Calculated properties

Compound, Symmetry, Case, Theory, Remark, ΔE_f [eV]
Cs4Au3Ag, Pmm2, "V_Au^{0} (site 3 of 3), 32-atom cell, from the pure elements", SevenNet-l3i5+D3(BJ) (machine-learned potential), doubtful: it relaxed to a cell whose proportions differ from the given one's by over 8%, 0.49
NaSr3TaO6, R-3c, "V_Na^{0}, 44-atom cell, from the pure elements", vdW-DF2, doubtful: it includes the strain energy of another functional's geometry, 3.23
Ge2Bi2Te5, P1, "V_Bi^{0} (site 3 of 4), 36-atom cell, from the pure elements", DFT (PBEsol), -, 1.31
FrHO, Cmc21, "neutral O interstitial, 36-atom cell, from the pure elements", DFT (r2SCAN), doubtful: it includes the strain energy of another functional's geometry, 2.38
Rh2Cu5, P-1, "V_Rh^{0}, 28-atom cell, Cu-rich", optPBE-vdW, doubtful: it includes the strain energy of another functional's geometry, 0.71
V2Mo2Al3, R-3m, "Vac_Mo^{0}, 28-atom cell, from the pure elements", hybrid DFT (HSE06), doubtful: it includes the strain energy of another functional's geometry, 2.14
AgCu9, P4/m, "V_Cu^{0} (next to 12 Cu), 30-atom cell, Cu-rich", hybrid DFT (HSE06), doubtful: it includes the strain energy of another functional's geometry, 1.02
ZrCrGe, P31m, "neutral Zr vacancy, 27-atom cell, from the pure elements", hybrid DFT (HSE06), doubtful: it includes the strain energy of another functional's geometry, 3.47
Zr3S, P1, "Ar_i^{0}, 32-atom cell, S-rich", MACE-MPA-0 (machine-learned potential), -, 1.00
Pb3Sn3S4Se2, P3m1, "V_Pb^{0} (site 1 of 3), 36-atom cell, from the pure elements", DFT (r2SCAN), -, 1.29
SbVO4, I41md, "neutral V vacancy, 24-atom cell, from the pure elements", DFT (r2SCAN), -, 6.78
YSc2S3, P-3m1, "V_Y^{0}, 24-atom cell, from the pure elements", PET-OMat-S (machine-learned potential), -, 0.93
Sc3IrO7, C2221, "Sc_Ir^{0}, 44-atom cell, from the pure elements", DFT (PBEsol), not the ground state; doubtful, -5.83
Sc2ZrIr9, P4/mmm, "V_Sc^{0}, 24-atom cell, from the pure elements", DFT (r2SCAN), -, 4.98
BaRhIrSn2, P4/nmm, "neutral Sn-on-Rh antisite, 30-atom cell, from the pure elements", optB88-vdW, doubtful: it includes the strain energy of another functional's geometry, 1.27
Hf2Pt2AlSb, Fdd2, "neutral Sb-on-Al antisite, 24-atom cell, from the pure elements", r2SCAN+rVV10, doubtful: it includes the strain energy of another functional's geometry, 2.02
La8Ru3Pt2, P-1, "neutral Pt-on-La antisite (next to 2 Pt and 2 Ru), 26-atom cell, from the pure elements", optB88-vdW, doubtful: it includes the strain energy of another functional's geometry, 1.32
SrCoSi, P4/nmm, "neutral Co vacancy, 24-atom cell, from the pure elements", MACE-MPA-0 (machine-learned potential), -, 1.17
Hf5S3Se5Te2, P3m1, "S_Se^{0} (site 5 of 5), 45-atom cell, from the pure elements", r2SCAN+rVV10, -, -0.46
Ca3Mg7Ag4, C2/m, "neutral Mg vacancy (site 3 of 4), 42-atom cell, from the pure elements", DFT (PBEsol), -, 1.11
NaHCN2, Pbcm, "O_i^{0}, 40-atom cell, from the pure elements", hybrid DFT (HSE06), -, 0.05
BaCu4Se3, Cmcm, "V_Se^{0} (3-fold site), 32-atom cell, from the pure elements", DFT (r2SCAN), -, 2.54
ZrV3C4, R-3m, "neutral C vacancy (next to 3 V and 3 Zr), 32-atom cell, from the pure elements", hybrid DFT (HSE06), doubtful: it includes the strain energy of another functional's geometry, 0.28
BaAuSn, Imm2, "neutral Au vacancy, 24-atom cell, from the pure elements", r2SCAN+D3(BJ), doubtful: it includes the strain energy of another functional's geometry, 1.36
Si7GeSn6, Imm2, "neutral Sn vacancy (site 2 of 6), 28-atom cell, from the pure elements", r2SCAN+SOC, doubtful: it includes the strain energy of another functional's geometry, 2.10
Ni3AuInBi, P3m1, "V_Ni^{0} (next to 2 Au, 3 Bi, 3 In and 6 Ni), 36-atom cell, from the pure elements", PET-OMat-S (machine-learned potential), -, -0.49
Hf2GeAs3, P-4m2, "V_Ge^{0}, 24-atom cell, from the pure elements", optB86b-vdW, doubtful: it includes the strain energy of another functional's geometry, 0.29
LiRuF6, P312, "neutral F interstitial, 24-atom cell, from the pure elements", DFT (PBEsol), -, 0.63
HfCu8In3, P3m1, "V_In^{0} (next to 12 Cu and 4 In), 36-atom cell, from the pure elements", DFT (PBEsol), -, 0.50
Sc3Pd2In4, P-6, "neutral Sc-on-In antisite (9-fold site), 27-atom cell, from the pure elements", hybrid DFT (HSE06), doubtful: it includes the strain energy of another functional's geometry, 1.45
Mg2Ir5AlB2, P4/mbm, "V_Ir^{0} (14-fold site), 40-atom cell, from the pure elements", DFT (PBEsol), -, 2.03
zinc telluride, P-3m1, "V_Te^{0}, 36-atom cell, Zn-rich", r2SCAN+D3(BJ), -, 1.68